First-principles data

Pb3S5SeTa3 (No. 157) / DFT-LDA / formation energy referenced to the P-6m2 phases of TaPbSe2 and TaPbS2: 1.261 meV atom⁻¹